Computed values

* adsorbed layer of P atoms on Mo(110), periodic surface cell of 1.12 square nanometres: optB88-vdW//rev-vdW-DF2 (remark: at best metastable in rev-vdW-DF2; a forced packing, past saturation) E<sub>form</sub> per adsorbate (mean, 17.8 nm⁻², reference states PH<sub>3</sub>(g), H<sub>2</sub>(g)) -0.84 eV
* adsorbed layer of SiH<sub>3</sub> on Si-terminated MnP-type RhSi(011), indexed with b < a < c, periodic surface cell of 1.58 square nanometres: RPBE//rev-vdW-DF2 (remark: not checked against measurements) E<sub>form</sub> per adsorbate (mean, 2.5 nm⁻², reference states SiH<sub>4</sub>(g), H<sub>2</sub>(g)) -0.56 eV, E<sub>form</sub> per adsorbate (mean, 3.8 nm⁻², reference states SiH<sub>4</sub>(g), H<sub>2</sub>(g)) -0.43 eV, E<sub>form</sub> per adsorbate (mean, 5.1 nm⁻², reference states SiH<sub>4</sub>(g), H<sub>2</sub>(g)) -0.33 eV, E<sub>form</sub> per adsorbate (mean, 6.3 nm⁻², reference states SiH<sub>4</sub>(g), H<sub>2</sub>(g)) -0.23 eV, E<sub>form</sub> per adsorbate (mean, 7.6 nm⁻², reference states SiH<sub>4</sub>(g), H<sub>2</sub>(g)) -0.08 eV, E<sub>form</sub> per adsorbate (mean, 10.1 nm⁻², reference states SiH<sub>4</sub>(g), H<sub>2</sub>(g)) 0.23 eV
* adsorbed NH layer on N-terminated ε-phase TaN(10-11), periodic surface cell of 1.12 square nanometres: rev-vdW-DF2 (remark: not checked against measurements; the surface itself rearranges) E<sub>form</sub> per adsorbate (mean, 12.5 nm⁻², reference states NH<sub>3</sub>(g), H<sub>2</sub>(g)) 0.08 eV
* adsorbed layer of N atoms on Ru(0001), periodic surface cell of 1.02 square nanometres: rev-vdW-DF2 adlayer formation energy per adsorbate at 1.0/nm², with gas-phase N<sub>2</sub> as the reference state -1.21 eV, adlayer formation energy per adsorbate at 3.9/nm², with gas-phase N<sub>2</sub> as the reference state -1.06 eV, adlayer formation energy per adsorbate at 5.9/nm², with gas-phase N<sub>2</sub> as the reference state -0.85 eV, adlayer formation energy per adsorbate at 7.9/nm², with gas-phase N<sub>2</sub> as the reference state -0.65 eV, adlayer formation energy per adsorbate at 9.8/nm², with gas-phase N<sub>2</sub> as the reference state -0.42 eV, adlayer formation energy per adsorbate at 11.8/nm², with gas-phase N<sub>2</sub> as the reference state -0.23 eV
* I adlayer on the Al-terminated θ-CuAl<sub>2</sub>(001) surface, periodic surface cell of 1.46 square nanometres: r2SCAN+rVV10//rev-vdW-DF2 (remark: not checked against measurements) adlayer formation energy per adsorbate at 6.2/nm², with gas-phase I2 as the reference state -1.72 eV, adlayer formation energy per adsorbate at 6.8/nm², with gas-phase I2 as the reference state -1.60 eV
* N(CH<sub>3</sub>)<sub>2</sub> adlayer on Al-terminated Al<sub>3</sub>Ta(110), periodic surface cell of 1.4 square nanometres: RPBE//rev-vdW-DF2 (remark: not checked against measurements; lies above a mixture of thinner and denser layers in rev-vdW-DF2) mean formation energy per adsorbate at 5.0 per nm², referenced to CH<sub>4</sub>(g), NH<sub>3</sub>(g) and H<sub>2</sub>(g) 2.44 eV
* adlayer of MoCp on Si-terminated tetragonal MoSi2(112), periodic surface cell of 1.24 square nanometres: RPBE//rev-vdW-DF2 (remark: not checked against measurements; a forced packing, past saturation) mean energy of formation per adsorbate from Mo(s), CH<sub>4</sub>(g) and H<sub>2</sub>(g) at 4.8 per nm² 6.46 eV
* an adlayer of atomic P on Ni(111), 0.85 nm² cell: r2SCAN+rVV10//rev-vdW-DF2 (remark: not checked against measurements) E<sub>form</sub> per adsorbate (mean, 16.5 nm⁻², reference states PH<sub>3</sub>(g), H<sub>2</sub>(g)) -0.91 eV, E<sub>form</sub> per adsorbate (mean, 18.9 nm⁻², reference states PH<sub>3</sub>(g), H<sub>2</sub>(g)) -0.72 eV
* NH adlayer on Si-terminated Mo<sub>5</sub>Si<sub>3</sub>(110), periodic surface cell of 1.01 square nanometres: optB88-vdW//rev-vdW-DF2 (remark: not checked against measurements; the surface itself rearranges) E<sub>form</sub> per adsorbate (mean, 11.9 nm⁻², reference states NH<sub>3</sub>(g), H<sub>2</sub>(g)) -0.37 eV, E<sub>form</sub> per adsorbate (mean, 13.9 nm⁻², reference states NH<sub>3</sub>(g), H<sub>2</sub>(g)) -0.27 eV, E<sub>form</sub> per adsorbate (mean, 16.9 nm⁻², reference states NH<sub>3</sub>(g), H<sub>2</sub>(g)) -0.16 eV
* an adlayer of NH2 on Al-terminated γ-TiAl(110), 1.37 nm² cell: RPBE//rev-vdW-DF2 (remark: not checked against measurements; at best metastable in rev-vdW-DF2; a forced packing, past saturation) E<sub>form</sub> per adsorbate (mean, 17.5 nm⁻², reference states NH<sub>3</sub>(g), H<sub>2</sub>(g)) 0.56 eV
* N(CH<sub>3</sub>)<sub>2</sub> adlayer on Si-terminated NiSi<sub>2</sub>(111), periodic surface cell of 1.15 square nanometres: RPBE//rev-vdW-DF2 (remark: not checked against measurements) mean formation energy per adsorbate at 0.9 per nm², referenced to CH<sub>4</sub>(g), NH<sub>3</sub>(g) and H<sub>2</sub>(g) 1.89 eV, mean formation energy per adsorbate at 1.7 per nm², referenced to CH<sub>4</sub>(g), NH<sub>3</sub>(g) and H<sub>2</sub>(g) 1.88 eV, mean formation energy per adsorbate at 2.6 per nm², referenced to CH<sub>4</sub>(g), NH<sub>3</sub>(g) and H<sub>2</sub>(g) 1.90 eV, mean formation energy per adsorbate at 3.5 per nm², referenced to CH<sub>4</sub>(g), NH<sub>3</sub>(g) and H<sub>2</sub>(g) 2.01 eV, mean formation energy per adsorbate at 4.3 per nm², referenced to CH<sub>4</sub>(g), NH<sub>3</sub>(g) and H<sub>2</sub>(g) 2.23 eV, mean formation energy per adsorbate at 5.2 per nm², referenced to CH<sub>4</sub>(g), NH<sub>3</sub>(g) and H<sub>2</sub>(g) 2.57 eV
* an adlayer of atomic F on Pt(111), 1.29 nm² cell: RPBE//rev-vdW-DF2 adlayer formation energy per adsorbate at 0.8/nm², with gas-phase F<sub>2</sub> as the reference state -1.68 eV, adlayer formation energy per adsorbate at 2.3/nm², with gas-phase F<sub>2</sub> as the reference state -1.65 eV, adlayer formation energy per adsorbate at 4.7/nm², with gas-phase F<sub>2</sub> as the reference state -1.56 eV, adlayer formation energy per adsorbate at 7.0/nm², with gas-phase F<sub>2</sub> as the reference state -1.52 eV, adlayer formation energy per adsorbate at 9.3/nm², with gas-phase F<sub>2</sub> as the reference state -1.46 eV, adlayer formation energy per adsorbate at 11.7/nm², with gas-phase F<sub>2</sub> as the reference state -1.43 eV
* N(CH<sub>3</sub>)<sub>2</sub> adlayer on Si-terminated TaSi<sub>2</sub>(10-12), periodic surface cell of 1.53 square nanometres: r2SCAN+rVV10//rev-vdW-DF2 (remark: not checked against measurements; the surface itself rearranges) mean formation energy per adsorbate at 4.6 per nm², referenced to CH<sub>4</sub>(g), NH<sub>3</sub>(g) and H<sub>2</sub>(g) 1.26 eV, mean formation energy per adsorbate at 5.2 per nm², referenced to CH<sub>4</sub>(g), NH<sub>3</sub>(g) and H<sub>2</sub>(g) 1.43 eV, mean formation energy per adsorbate at 5.9 per nm², referenced to CH<sub>4</sub>(g), NH<sub>3</sub>(g) and H<sub>2</sub>(g) 1.64 eV
* adlayer of acac on Sc/Si-terminated ScSi(010) (axes c < a < b), 1.16 nm² cell, acac: acetylacetonate: rev-vdW-DF2 (remark: not checked against measurements; the program warned about an electronic state; may be far too high, as forms that rebuild the surface were set aside) mean formation energy per adsorbate at 4.3 per nm², referenced to CH<sub>4</sub>(g), H<sub>2</sub>O(g) and H<sub>2</sub>(g) 2.95 eV
* an adlayer of NH on Al/Ru-terminated RuAl(110), 1.01 nm² cell: r2SCAN+rVV10//rev-vdW-DF2 (remark: not checked against measurements; the surface itself rearranges; the slab's lower magnetic state isn't used) E<sub>form</sub> per adsorbate (mean, 13.8 nm⁻², reference states NH<sub>3</sub>(g), H<sub>2</sub>(g)) 0.01 eV, E<sub>form</sub> per adsorbate (mean, 15.8 nm⁻², reference states NH<sub>3</sub>(g), H<sub>2</sub>(g)) 0.35 eV
* adsorbed layer of C atoms on Rh(111), periodic surface cell of 1.01 square nanometres: RPBE//rev-vdW-DF2 (remark: the surface itself rearranges) E<sub>form</sub> per adsorbate (mean, 12.9 nm⁻², reference states CH<sub>4</sub>(g), H<sub>2</sub>(g)) 2.96 eV
* H adatom layer on the Si-terminated (112) face of tetragonal-phase WSi<sub>2</sub>, periodic surface cell of 1.24 square nanometres: optB88-vdW//rev-vdW-DF2 (remark: not checked against measurements) adlayer formation energy per adsorbate at 16.9/nm², with gas-phase H<sub>2</sub> as the reference state -0.17 eV
* Al/Sc-terminated Al<sub>3</sub>Sc(111) bearing a Cp adlayer, periodic surface cell of 2.03 square nanometres: rev-vdW-DF2 (remark: not checked against measurements) E<sub>form</sub> per adsorbate (mean, 0.5 nm⁻², reference states CH<sub>4</sub>(g), H<sub>2</sub>(g)) 4.35 eV, E<sub>form</sub> per adsorbate (mean, 1.0 nm⁻², reference states CH<sub>4</sub>(g), H<sub>2</sub>(g)) 4.39 eV, E<sub>form</sub> per adsorbate (mean, 1.5 nm⁻², reference states CH<sub>4</sub>(g), H<sub>2</sub>(g)) 4.43 eV, E<sub>form</sub> per adsorbate (mean, 2.0 nm⁻², reference states CH<sub>4</sub>(g), H<sub>2</sub>(g)) 4.48 eV, E<sub>form</sub> per adsorbate (mean, 2.5 nm⁻², reference states CH<sub>4</sub>(g), H<sub>2</sub>(g)) 4.56 eV
* an adlayer of atomic Cl on Si-terminated C49-TiSi2(021) (axes a < c < b), 1.36 nm² cell: RPBE//rev-vdW-DF2 (remark: not checked against measurements; the surface itself rearranges; may be far too high, as forms that rebuild the surface were set aside) adlayer formation energy per adsorbate at 12.5/nm², with gas-phase Cl<sub>2</sub> as the reference state -1.19 eV
* IrAl(110) slab with Al/Ir termination and a CH<sub>3</sub>C adsorbate layer, periodic surface cell of 1.02 square nanometres: r2SCAN+rVV10//rev-vdW-DF2 (remark: not checked against measurements; at best metastable in rev-vdW-DF2; a forced packing, past saturation) E<sub>form</sub> per adsorbate (mean, 11.7 nm⁻², reference states CH<sub>4</sub>(g), H<sub>2</sub>(g)) 3.30 eV
* adsorbed layer of O atoms on Cu(111), periodic surface cell of 0.9 square nanometres: rev-vdW-DF2 (remark: the surface itself rearranges; at best metastable in rev-vdW-DF2) adlayer formation energy per adsorbate at 8.9/nm², with gas-phase O<sub>2</sub> as the reference state -1.48 eV
* an adlayer of SiH on Si-terminated TiSi(210) (axes b < c < a), 0.97 nm² cell: optB88-vdW//rev-vdW-DF2 (remark: not checked against measurements; at best metastable in rev-vdW-DF2) E<sub>form</sub> per adsorbate (mean, 16.4 nm⁻², reference states SiH<sub>4</sub>(g), H<sub>2</sub>(g)) 0.13 eV
* acac adlayer on mixed Al/Ni-terminated NiAl(110), 1.64 nm² cell, acac: acetylacetonate: RPBE//rev-vdW-DF2 (remark: not checked against measurements) mean formation energy per adsorbate at 4.3 per nm², referenced to CH<sub>4</sub>(g), H<sub>2</sub>O(g) and H<sub>2</sub>(g) 6.99 eV
* an adlayer of CH on Al/Rh-terminated RhAl(110), 1.01 nm² cell: rev-vdW-DF2 (remark: not checked against measurements) E<sub>form</sub> per adsorbate (mean, 1.0 nm⁻², reference states CH<sub>4</sub>(g), H<sub>2</sub>(g)) 1.77 eV, E<sub>form</sub> per adsorbate (mean, 4.0 nm⁻², reference states CH<sub>4</sub>(g), H<sub>2</sub>(g)) 1.81 eV, E<sub>form</sub> per adsorbate (mean, 5.9 nm⁻², reference states CH<sub>4</sub>(g), H<sub>2</sub>(g)) 2.00 eV, E<sub>form</sub> per adsorbate (mean, 7.9 nm⁻², reference states CH<sub>4</sub>(g), H<sub>2</sub>(g)) 2.05 eV, E<sub>form</sub> per adsorbate (mean, 9.9 nm⁻², reference states CH<sub>4</sub>(g), H<sub>2</sub>(g)) 2.13 eV
* adlayer of atomic N on Mo/N-terminated β-Mo2N(001), periodic surface cell of 1.08 square nanometres: RPBE//rev-vdW-DF2 (remark: not checked against measurements; lies above a mixture of thinner and denser layers in rev-vdW-DF2) adlayer formation energy per adsorbate at 3.7/nm², with gas-phase N<sub>2</sub> as the reference state -0.61 eV
* SiCl overlayer on Ir(111), periodic surface cell of 1.03 square nanometres: rev-vdW-DF2 mean formation energy per adsorbate at 1.0 per nm², referenced to SiH<sub>4</sub>(g), HCl(g) and H<sub>2</sub>(g) -3.06 eV, mean formation energy per adsorbate at 1.9 per nm², referenced to SiH<sub>4</sub>(g), HCl(g) and H<sub>2</sub>(g) -3.04 eV, mean formation energy per adsorbate at 2.9 per nm², referenced to SiH<sub>4</sub>(g), HCl(g) and H<sub>2</sub>(g) -3.01 eV, mean formation energy per adsorbate at 3.9 per nm², referenced to SiH<sub>4</sub>(g), HCl(g) and H<sub>2</sub>(g) -2.99 eV, mean formation energy per adsorbate at 4.8 per nm², referenced to SiH<sub>4</sub>(g), HCl(g) and H<sub>2</sub>(g) -2.96 eV, mean formation energy per adsorbate at 6.8 per nm², referenced to SiH<sub>4</sub>(g), HCl(g) and H<sub>2</sub>(g) -2.89 eV
* CoSi(100) slab with Co/Si termination and a CH adsorbate layer, periodic surface cell of 1.17 square nanometres: RPBE//rev-vdW-DF2 (remark: not checked against measurements) E<sub>form</sub> per adsorbate (mean, 0.9 nm⁻², reference states CH<sub>4</sub>(g), H<sub>2</sub>(g)) 1.71 eV, E<sub>form</sub> per adsorbate (mean, 3.4 nm⁻², reference states CH<sub>4</sub>(g), H<sub>2</sub>(g)) 1.71 eV, E<sub>form</sub> per adsorbate (mean, 5.1 nm⁻², reference states CH<sub>4</sub>(g), H<sub>2</sub>(g)) 1.78 eV, E<sub>form</sub> per adsorbate (mean, 6.8 nm⁻², reference states CH<sub>4</sub>(g), H<sub>2</sub>(g)) 2.08 eV, E<sub>form</sub> per adsorbate (mean, 10.2 nm⁻², reference states CH<sub>4</sub>(g), H<sub>2</sub>(g)) 2.34 eV
* adlayer of OH on Si-terminated PtSi(011) (axes b < a < c), periodic surface cell of 1.58 square nanometres: rev-vdW-DF2 (remark: not checked against measurements; the surface itself rearranges; lies above a mixture of thinner and denser layers in rev-vdW-DF2; may be far too high, as forms that rebuild the surface were set aside) E<sub>form</sub> per adsorbate (mean, 10.8 nm⁻², reference states H<sub>2</sub>O(g), H<sub>2</sub>(g)) -0.91 eV, E<sub>form</sub> per adsorbate (mean, 12.0 nm⁻², reference states H<sub>2</sub>O(g), H<sub>2</sub>(g)) -0.84 eV
* atomic H overlayer on the Co-Si co-terminated (110) face of CoSi<sub>2</sub>, periodic surface cell of 1.21 square nanometres: RPBE//rev-vdW-DF2 (remark: not checked against measurements) adlayer formation energy per adsorbate at 17.3/nm², with gas-phase H<sub>2</sub> as the reference state -0.11 eV, adlayer formation energy per adsorbate at 19.8/nm², with gas-phase H<sub>2</sub> as the reference state -0.03 eV
* surface-bound CN on the Ni-terminated (100) plane of delta-phase Ni<sub>2</sub>Si (unit-cell axes b < a < c), periodic surface cell of 1.05 square nanometres: RPBE//rev-vdW-DF2 (remark: not checked against measurements; the surface itself rearranges; at best metastable in rev-vdW-DF2; may be far too high, as forms that rebuild the surface were set aside) mean formation energy per adsorbate at 11.5 per nm², referenced to CH<sub>4</sub>(g), NH<sub>3</sub>(g) and H<sub>2</sub>(g) 3.76 eV
* adsorbed layer of O atoms on W(110), periodic surface cell of 1.14 square nanometres: RPBE//rev-vdW-DF2 adlayer formation energy per adsorbate at 0.9/nm², with gas-phase O<sub>2</sub> as the reference state -3.80 eV, adlayer formation energy per adsorbate at 2.6/nm², with gas-phase O<sub>2</sub> as the reference state -3.84 eV, adlayer formation energy per adsorbate at 5.3/nm², with gas-phase O<sub>2</sub> as the reference state -3.83 eV, adlayer formation energy per adsorbate at 7.9/nm², with gas-phase O<sub>2</sub> as the reference state -3.77 eV, adlayer formation energy per adsorbate at 10.5/nm², with gas-phase O<sub>2</sub> as the reference state -3.71 eV, adlayer formation energy per adsorbate at 14.1/nm², with gas-phase O<sub>2</sub> as the reference state -3.56 eV
* an adlayer of OH on Ni/Si-terminated NiSi(111), 1.16 nm² cell: r2SCAN+rVV10//rev-vdW-DF2 (remark: not checked against measurements; the surface itself rearranges; lies above a mixture of thinner and denser layers in rev-vdW-DF2; may be far too high, as forms that rebuild the surface were set aside) E<sub>form</sub> per adsorbate (mean, 13.0 nm⁻², reference states H<sub>2</sub>O(g), H<sub>2</sub>(g)) -0.95 eV